{"formula": "Ti3P", "sg": "P4_2/n", "xc": "r2SCAN, from the optical spectrum", "Drude plasma frequency [eV]": 1.50}
{"formula": "KSrP", "sg": "Pnma", "xc": "r²SCAN", "shear modulus [GPa]": 14, "Young modulus [GPa]": 36}
{"formula": "Fe2O3", "sg": "Ia-3", "xc": "r2SCAN+U", "bulk elastic modulus [GPa]": 202, "experimental value": "Fe2O3 (hematite, R-3c): bulk modulus = 228 GPa (diamond-anvil XRD)"}
{"formula": "In2S5", "sg": "C2/m", "xc": "r2SCAN+rVV10", "shear modulus [GPa]": 13, "Young modulus [GPa]": 32}